Calculations on the point defect Rh$_{\mathrm{Ga}}$ in Ga$_7$AlAs$_8$ (#216) (ordered compound, not a random alloy, Wyckoff site 4a, 4 × As at d$_{avg}$ = 2.46 Å) with G₀W₀@r²SCAN + r²SCAN relaxation energies (remark: spin-orbit coupling matters here, and is left out; less sure for a partly filled d or f shell; a charge may not be stable; not converged with the cell's size; not checked against measurements) yield a trap level E$_t$ − E$_v$ (+2/+1) of 0.09 eV.